First-principles data

Ag2CaBaAs2 in P-3m1 | r2SCAN+SOC | computed band gap Eg 0.22 eV
Cd2Au2La in I4/mmm, on the lattice of LaAu2Ag2 | GGA-PBEsol | computed band gap Eg 0.00 eV
CdRbAsBr3Cl3 in P1, on the lattice of RbCdSbBr3Cl3 | PBE0+SOC | computed band gap Eg 4.73 eV
SnGeSi4 in P3m1 | GW (G0W0 from r2SCAN) | computed band gap Eg 0.73 eV